2D heterostructure TiNBr/PtTeS
functional: r²SCAN+rVV10
interlayer binding energy per unit area: 12.2 meV Å⁻²
d_int: 3.37 angstrom
interfacial dipole: -0.115 eV

AlN/Al0.3125Ga0.6875N on Al0.6875Ga0.3125N(0001)
functional: HSE06+SOC
remark: this method failed a lab check: barrier for holes
valence band discontinuity ΔEv (positive if higher in AlN): -0.495 eV

L12 ThRh3(111)/orthorhombic Ca2Ge(100) junction
functional: r²SCAN+rVV10
shortest nearest-neighbour distance across the interface: 2.42 angstrom
interfacial dipole: 1.98 eV

δ-dinickel silicide
functional: r²SCAN
theoretical bandgap energy: 0.00 eV
measured: band gap 0 eV (metallic, no gap)